Calculated properties

formula  space group  system  method  shortest Si-Si distance (among the unstrained crystal's neighbours, at the highest stress) [Å]  longest Si-Si distance (among the unstrained crystal's neighbours, at the highest stress) [Å]  shortest Si-Mg distance (among the unstrained crystal's neighbours, at the highest stress) [Å]  longest Si-Mg distance (among the unstrained crystal's neighbours, at the highest stress) [Å]
Si  Fd-3m  ordered alloy with Mg on 1 of 16 Si sites, neutral Si15Mg cell of symmetry F-43m, in tension along [111], other stresses relaxed  DFT-r2SCAN  2.32  2.87  2.62  2.72